First-principles data

We ran r2SCAN on HSE06 geometries on Ir_Ga in α-GaN (charge -1, spin 3/2, about C3v symmetry, nucleus: Ga with 4 N at 1.91 to 1.95 Å, 3.25 Å from the atom with the most spin, mean of 3 alike) and found that its ⁶⁹Ga quadrupole coupling constant is -10.2 MHz and its Voronoi spin population of the atom is 0.010 electrons.